[HSE06 on r2SCAN geometries] amorphous InGaZnO4 generated with a cooling rate of 270 K/ps, Ga atom (neighbours O at 1.83, 1.87, 1.89 and 1.90 Å; nearest metal Zn at 2.94 Å; 4.63 Å from the defect) at an O vacancy (charge +1; the missing O was bonded to 1 In, 1 Ga and 2 Zn; nearest metals Ga at 1.8 Å, In at 2.1 Å, Zn at 2.3 Å, Zn at 2.5 Å and In at 3.6 Å) (remark: a learned potential made the glass; this form is never the stable one in HSE06): s-projected atomic spin population (PAW sphere) = 0.003 electrons, p component of the local spin magnetization in the PAW sphere = 0.004 electrons, d component of the site-projected spin magnetisation (PAW sphere) = 0.001 electrons